Calculated properties

Within r²SCAN+rVV10, Sn4Ge11O8 in P1 (no spin) is found to have a calculated band-gap energy of 0.00 eV.
Within hybrid DFT (HSE06), AgZrNS in #59 is found to have a calculated band-gap energy of 2.28 eV.
SrMnSO6 in #149 was studied in r²SCAN+U, where its calculated band-gap energy equals 2.52 eV.
Tl2WO6 in P321 was studied in B3LYP, where its calculated band-gap energy equals 2.56 eV.